transition-state theory on rev-vdW-DF2//r2SCAN+rVV10 predicts that the reaction Mo(CO)6 → Mo(CO)5* + CO* at a full inhibitor layer of trimethoxy(propyl)silane (bound by Si(nPr)(OMe)3 → SiC5H13O2* + CH2O* + ½ H2; 2.0 per nm²), less one molecule per cell, on clean W(110) (10 Pa gas pressure, 1.48 nm² cell) (remark: not checked against measurements; from a constrained structure, not a true saddle; the reference layer relaxed to a lower form; with estimated vibrations) has a log k_b (base 10, backward reaction, s⁻¹) at 250 °C of 9.0 and a log10 of the reactive sticking coefficient at 250 °C of 0.0.
transition-state theory on rev-vdW-DF2//r2SCAN+rVV10 gives the reaction [C2H5O]* + MoO2Cl2 → Cl* + [C2H5O]MoO2Cl at a full inhibitor layer of ethanol (bound by EtOH → C2H5O* + ½ H2; 6.7 per nm²) on bare TiN(100) slab (10 Pa gas pressure, 1.78 nm² cell) (remark: not checked against measurements; with estimated vibrations) a log k_b (base 10, backward reaction, s⁻¹) at 400 °C of 9.5 and a log10 of the reactive sticking coefficient at 400 °C of -15.9.
transition-state theory on optB88-vdW//r2SCAN+rVV10 predicts that the reaction Ru(tmm)(CO)3 → C7H5O3Ru* + H* (by C-H scission; Ru(tmm)(CO)3 = tricarbonyl(trimethylenemethane)ruthenium) at a full inhibitor layer of acetic acid (bound by AcOH → C2H3O* + O* + ½ H2; 3.9 per nm²), less one molecule per cell, on clean Mo(110) (10 Pa gas pressure, 1.54 nm² cell) (remark: not checked against measurements; no path to this product was searched; with estimated vibrations) has a log k_b (base 10, backward reaction, s⁻¹) at 250 °C of 4.4.
transition-state theory on optB88-vdW//r2SCAN+rVV10 gives the reaction RuO4 → RuO3* + O* at a full inhibitor layer of thiophene (bound by thiophene → C4H4S*; 2.5 per nm²) on clean Ru(0001) (10 Pa gas pressure, 1.57 nm² cell) (remark: not checked against measurements; an unconfirmed saddle; other bonds change too; with estimated vibrations) a log k_b (base 10, backward reaction, s⁻¹) at 250 °C of 5.1.
transition-state theory on HSE06-D3(BJ)//r2SCAN+rVV10 gives the reaction O-H* + HfCp(NMe2)3 → O-Hf(C5H5)(NMe2)2* + HNMe2 (HfCp(NMe2)3 = (cyclopentadienyl)tris(dimethylamido)hafnium) on amorphous SiO2 with 4.1 OH/nm² (10 Pa gas pressure, 1.45 nm² cell) (remark: r2SCAN+rVV10 missed its lab check on sticking probabilities; one patch of a glass that a learned potential made; the slab has a lower form) a log k_b (base 10, backward reaction, s⁻¹) at 250 °C of 9.1 and a log10 of the reactive sticking coefficient at 250 °C of 0.0.
transition-state theory on r2SCAN+rVV10 predicts that the reaction O-H* + HfCp(NMe2)3 → O-Hf(C5H5)(NMe2)2* + HNMe2 (HfCp(NMe2)3 = (cyclopentadienyl)tris(dimethylamido)hafnium) at a full inhibitor layer of acetic acid (bound by AcOH + OH* → C2H3O2* + H2O; 6.7 per nm²), less one molecule per cell, on amorphous HfO2 with 6.7 OH per nm² (1.19 nm² cell, gas at 10 Pa) (remark: not checked against measurements; a surface atom is drawn up, over an unknown barrier; from a constrained structure, not a true saddle; one patch of a glass that a learned potential made; other bonds change too; the top may be a constrained point on the way into the layer; with estimated vibrations) has a log k_b (base 10, backward reaction, s⁻¹) at 250 °C of -9.3.
transition-state theory on HSE06-D3(BJ)//r2SCAN+rVV10 predicts that the reaction O-H* + SiH3(nBu) → O-SiH2(nBu)* + H2 (SiH3(nBu) = butylsilane) on amorphous Al2O3 with 7.2 OH/nm² (10 Pa gas pressure, 1.11 nm² cell) (remark: r2SCAN+rVV10 missed its lab check on sticking probabilities; a higher saddle may lie on the way; one patch of a glass that a learned potential made; the slab has a lower form) has a log k_b (base 10, backward reaction, s⁻¹) at 250 °C of -2.0 and a log10 of the reactive sticking coefficient at 250 °C of -6.5.